Relaxed structures from a DFT study of Pt on Si's site next to Se on Si's site in Si (Fd-3m)

They can include metastable forms and reference structures, such as a clean host or a free molecule. Learned potentials proposed many of the starting structures, and made any amorphous part.

A periodic cell (PtSeSi254), relaxed in r2SCAN:
256
Lattice="-10.8885 10.8885 10.8885 10.8885 -10.8885 10.8885 10.8885 10.8885 -10.8885" pbc="T T T"
Si 8.175 10.896 -8.174
Si 6.827 9.528 -6.805
Si 8.185 8.167 -5.445
Si 5.446 16.327 -5.445
Si 6.843 6.798 -4.076
Si 12.25 6.812 -4.09
Si 9.536 9.531 -4.079
Si 6.8 12.24 -4.085
Si 4.19 9.549 -4.001
Si 10.892 2.718 -2.715
Si 2.752 5.392 -2.671
Si 8.186 5.433 -2.711
Si 13.608 5.455 -2.733
Si 5.497 8.133 -2.679
Si 10.893 8.168 -2.719
Si 8.173 10.893 -2.722
Si 5.441 13.61 -2.733
Si 9.531 1.356 -1.352
Si 14.979 1.368 -1.363
Si 6.81 4.079 -1.357
Si 12.254 4.099 -1.376
Si 9.538 6.805 -1.353
Si 14.964 6.808 -1.358
Si 1.36 9.522 -1.362
Si 4.081 12.233 -1.389
Si 6.802 14.971 -1.363
Si 4.077 17.685 -1.369
Si 1.356 4.056 -1.335
Si 4.091 6.799 -1.337
Si 6.833 9.534 -1.339
Si 10.892 0.011 0.022
Si 2.723 2.706 0.016
Si 8.165 2.718 0.004
Si 13.613 2.746 -0.023
Si 0.003 5.45 -0.001
Si 5.453 5.436 0.013
Si 10.892 5.439 0.004
Si 2.723 8.169 0.005
Si 8.182 8.162 0.015
Si 13.606 8.165 0.007
Si 5.442 10.888 -0.006
Si 2.718 13.596 -0.021
Si 5.44 16.331 -0.003
Si 2.718 19.048 -0.007
Si 14.99 -1.3 1.346
Si 12.284 1.385 1.34
Si 4.078 14.961 1.348
Si 1.359 17.678 1.345
Si 9.499 -1.344 1.37
Si 1.357 1.352 1.37
Si 6.775 1.371 1.351
Si 17.706 1.372 1.351
Si -1.356 4.09 1.36
Si 4.074 4.086 1.368
Si 9.53 4.077 1.365
Si 14.98 4.087 1.354
Si 1.359 6.81 1.363
Si 6.81 6.805 1.37
Si 12.25 6.801 1.367
Si 4.086 9.53 1.363
Si 9.535 9.53 1.371
Si 1.361 12.246 1.354
Si 6.803 12.254 1.358
Si -1.358 20.414 1.358
Si 16.328 -2.678 2.716
Si 2.72 -0.004 2.726
Si 8.125 0.016 2.705
Si 13.638 0.049 2.688
Si 0.002 2.726 2.723
Si 5.431 2.728 2.726
Si 10.891 2.704 2.71
Si 16.373 2.756 2.715
Si 8.168 5.439 2.725
Si 13.614 5.437 2.722
Si -2.703 5.463 2.722
Si 2.717 5.45 2.726
Si 0.003 8.177 2.723
Si 5.445 8.167 2.725
Si 10.89 8.162 2.728
Si 2.72 10.887 2.721
Si 8.163 10.89 2.721
Si 0 13.607 2.718
Si 5.432 13.602 2.72
Si -2.715 16.333 2.718
Si 2.718 16.324 2.713
Si 0.004 19.049 2.713
Si 10.809 -2.574 2.867
Pt 12.339 -1.318 4.03
Si 14.999 1.387 4.024
Si 9.482 -4.067 4.074
Si 1.359 -1.361 4.083
Si 6.789 -1.359 4.081
Si -1.358 1.365 4.085
Si 4.074 1.365 4.088
Si 9.501 1.353 4.062
Si -4.057 4.107 4.08
Si 1.358 4.088 4.088
Si 6.796 4.086 4.085
Si 12.247 4.069 4.073
Si -1.351 6.818 4.086
Si 4.08 6.809 4.087
Si 9.527 6.8 4.087
Si 14.974 6.8 4.081
Si -4.082 9.525 4.082
Si 1.365 9.528 4.086
Si 6.806 9.528 4.086
Si -1.352 12.239 4.08
Si 4.078 12.244 4.084
Si -4.055 14.949 4.076
Si 1.361 14.966 4.08
Si 6.787 14.962 4.081
Si -1.352 17.689 4.079
Si 4.075 17.69 4.077
Si 10.82 -0.14 5.286
Si 2.72 -2.719 5.441
Si 0.004 0.009 5.45
Si 5.435 0.002 5.446
Si 16.329 0.007 5.4
Si -2.722 2.723 5.444
Si 8.157 2.719 5.435
Si 13.614 2.691 5.413
Si 5.439 5.447 5.447
Si 10.891 5.433 5.438
Si -2.723 8.166 5.448
Si 8.165 8.163 5.445
Si 13.611 8.161 5.442
Si -5.443 10.886 5.444
Si 0.002 10.882 5.449
Si 5.446 10.89 5.447
Si -2.706 13.595 5.449
Si 2.717 13.604 5.446
Si 0.005 16.329 5.443
Si 5.428 16.325 5.442
Se 13.696 -2.816 5.536
Si 8.123 -2.736 5.456
Si 2.719 2.73 5.451
Si -0.002 5.449 5.451
Si 2.722 8.168 5.451
Si -5.391 16.288 5.479
Si 12.22 1.261 6.676
Si 9.532 -6.794 6.806
Si 6.774 -4.09 6.812
Si 4.075 -1.355 6.809
Si 9.49 -1.353 6.778
Si 1.359 1.377 6.821
Si 6.8 1.361 6.804
Si -1.364 4.086 6.814
Si 4.077 4.091 6.815
Si 9.528 4.067 6.793
Si 14.96 4.065 6.787
Si -4.085 6.802 6.809
Si 1.359 6.81 6.815
Si 6.803 6.802 6.809
Si 12.247 6.797 6.801
Si -1.361 9.524 6.812
Si 4.085 9.529 6.812
Si 9.536 9.525 6.794
Si -4.077 12.24 6.807
Si 1.361 12.244 6.811
Si 6.812 12.254 6.803
Si -6.797 14.947 6.812
Si -1.35 14.963 6.807
Si 4.075 14.968 6.804
Si 12.225 -4.185 6.905
Si 10.878 -2.694 8.147
Si 13.577 -0.012 8.131
Si 10.897 2.662 8.103
Si 8.159 -5.44 8.161
Si 5.428 -2.719 8.173
Si 2.718 0.009 8.175
Si 8.147 -0.007 8.171
Si 0.003 2.747 8.191
Si 5.441 2.725 8.168
Si -2.719 5.449 8.177
Si 8.17 5.434 8.162
Si 13.61 5.431 8.154
Si 2.722 5.457 8.182
Si -5.45 8.164 8.164
Si 0.003 8.172 8.179
Si 5.445 8.167 8.175
Si 10.886 8.161 8.163
Si -2.72 10.886 8.174
Si 2.725 10.889 8.175
Si 8.183 10.888 8.151
Si -5.435 13.597 8.175
Si 5.447 13.613 8.161
Si 6.807 -6.804 9.526
Si 9.533 -4.084 9.514
Si 1.362 -1.358 9.533
Si 6.791 -1.359 9.533
Si -1.359 1.37 9.532
Si 4.079 1.374 9.538
Si 9.526 1.354 9.508
Si 12.244 4.046 9.486
Si 6.802 4.086 9.528
Si -1.361 6.817 9.544
Si 4.07 6.825 9.549
Si 9.524 6.797 9.525
Si -4.093 9.526 9.525
Si 1.358 9.537 9.544
Si 6.827 9.531 9.508
Si 12.247 9.522 9.523
Si -6.814 12.242 9.525
Si 1.356 4.125 9.566
Si 8.178 -8.161 10.883
Si 5.447 -5.438 10.886
Si 8.17 -2.717 10.88
Si 0 0.004 10.892
Si 5.434 0.002 10.895
Si 10.884 0.002 10.881
Si -2.72 2.731 10.89
Si 2.719 2.742 10.903
Si 8.169 2.72 10.878
Si 10.891 5.42 10.863
Si 0.007 5.506 10.95
Si 5.441 5.455 10.89
Si -2.733 8.175 10.892
Si 2.724 8.198 10.924
Si 8.165 8.166 10.888
Si -5.457 10.885 10.883
Si 5.479 10.896 10.861
Si 6.813 -4.08 12.244
Si 9.527 -1.358 12.245
Si 6.804 1.364 12.244
Si 9.529 4.078 12.241
Si -4.09 6.805 12.249
Si -6.814 9.523 12.247
Si 4.08 -1.362 12.254
Si 1.361 1.367 12.253
Si -1.364 4.1 12.257
Si 4.081 4.11 12.266
Si 6.799 6.807 12.259
Si 1.329 6.933 12.352
Si 5.447 -2.724 13.609
Si 2.721 0.001 13.611
Si 8.164 0.001 13.609
Si -0.004 2.729 13.608
Si 5.443 2.727 13.61
Si -2.747 5.432 13.616
Si 2.689 5.477 13.623
Si -5.454 8.164 13.608
Si 4.191 6.72 14.95
Si 1.365 -1.364 14.971
Si -1.362 1.365 14.969
Si 4.087 1.359 14.969
Si 1.36 4.082 14.977
Si 0.002 -0.001 16.323
Si -2.72 2.729 16.328
Si 2.723 2.717 16.33
Si -0.012 5.461 16.304
Si 4.08 -1.365 17.69
Si 1.359 1.358 17.689
Si 2.717 -0.004 19.049
Si 0.002 2.722 19.05
Si -1.357 1.362 20.41
Si 0.001 -0.001 21.773
